Computed values

hydroxylated wurtzite ZnO(0001) with 5.6 bridging OH/nm², reaction O-InEt2* + H2O → O-InEt(OH)* + C2H6 (co-reactant's ligand exchange; following O-H* + InEt3 → O-InEt2* + C2H6; the grafted In is bonded to one O and one OH of the surface), surface supercell of 1.08 nm² by r²SCAN+rVV10 (remark: this method missed its lab check on barriers; a higher saddle may lie on the way; the barrier may be largely the molecule's release from another site; the polar slab has an unscreened field; the saddle covers only a later part of the step; the saddle covers only part of the step) => Ea,rev (from adsorbed products) 1.50 eV
non-crystalline In-Zn oxide of metal composition In:Zn = 2:1, O atom (bonded to 3 In and 1 Zn; 2.77 Å from the defect) at an O vacancy holding one H (charge -1; as H on metal; the missing O was bonded to 2 In and 2 Zn; nearest metals Zn at 2.1 Å, Zn at 2.2 Å, In at 2.5 Å, In at 2.5 Å and In at 3.2 Å) by HSE06 on r²SCAN geometries (remark: such values missed their lab check; a learned potential made the glass; the structure isn't a minimum in HSE06; it may ionize in a larger cell; metals trap two of the electrons, and in HSE06 such forms are almost never as stable as charge +1; includes a lasting rearrangement of the glass) => C_Q(¹⁷O) 2.39 MHz
RhAl (rhodium aluminide) (Pm-3m), La diffusion by exchange with a vacancy, replacing aluminum, with an aluminum-site vacancy as its partner by optB86b-vdW on r²SCAN geometries (remark: the same calculation in r2SCAN missed its lab check; an upper bound) => activation energy for diffusion with a frozen-in vacancy concentration 1.52 eV
the reaction CCHCO* → CCHC* + O* on Ir(100) by harmonic transition-state theory on optB88-vdW//rev-vdW-DF2 (remark: the same calculation in rev-vdW-DF2 missed its lab check on barriers) => log10 of the rate constant of the forward reaction in s⁻¹ at 200 °C -1.0, log10 of the rate constant of the forward reaction in s⁻¹ at 300 °C 1.3, log10 of the rate constant of the forward reaction in s⁻¹ at 400 °C 2.9, log10(k_rev/s⁻¹) at 300 °C, per site at unit coverages 7.4
Si vacancy near the relaxed Si0.75Ge0.25(001)/SiO2 interface, 3.8 Å from interface 1 on the Si0.75Ge0.25 side, at a site with 1 Ge and 3 Si nearest neighbours by hybrid DFT (HSE06) (remark: one site in one model; one charge is only metastable; includes a wider rearrangement of the stack; the carrier is trapped on other atoms nearby; its rebonding leaves an atom further out short of a bond; the defect moves or rebonds away from this site; not converged with the cell's size; this method missed its lab check) => energy of the -1/-2 transition level relative to the valence-band edge of Si0.75Ge0.25 1.07 eV, distance below the Si0.75Ge0.25 CBM of the Fermi level at which charge states -1 and -2 have equal formation energy -0.06 eV, Et − Ev (-1/-2), a-SiO2 5.23 eV, energy from the -1/-2 transition level up to the amorphous SiO2 CBM 2.24 eV
bulk Cu2O (Pn-3m), etch reaction 1/2 Cu2O(s) + HCl(g) + TMEDA(g) → CuCl(TMEDA)(g) + 0.5 H2O(g) (TMEDA = tetramethylethylenediamine) by RPBE//r²SCAN+rVV10 (remark: only r2SCAN+rVV10 has a lab check's verdict) => ΔE_overall per atom removed -0.62 eV
In5 supported on trimethylsilylated α-cristobalite SiO2(101) with OSiMe3 and OH surface densities of 2.4 and 2.4 nm⁻², respectively, lowest-lying isomer found, unreacted with the support by rev-vdW-DF2 (remark: the same calculation in r2SCAN+rVV10 missed its lab check; an atom lies within the surface; may include a change of the surface itself; includes the cost of raising sunken adatoms to the surface; rests on an intact structure that is metastable against reacting with the surface; a cluster changed between flat and heaped in this method; the flat form may be barely stable, or a saddle) => energy gain per atom on clustering of isolated adatoms (positive if clustering is favorable) 0.91 eV, energy required to detach a single atom from the cluster onto the bare surface as an isolated adatom 1.34 eV
amorphous phase of In-Ga-Zn-O with 1:3:2 cation stoichiometry, O atom (bonded to 2 Ga and 1 Zn; 2.61 Å from the defect) at interstitial H (charge -1; as a hydroxyl; nearest metals Ga at 2.3 Å, Zn at 2.4 Å, Zn at 2.7 Å, In at 2.8 Å and Ga at 2.8 Å) by LAK on r²SCAN geometries (remark: such values missed their lab check; a learned potential made the glass; metals trap two of the electrons, and in HSE06 such forms are almost never as stable as charge +1; includes a lasting rearrangement of the glass) => C_Q(¹⁷O) 4.06 MHz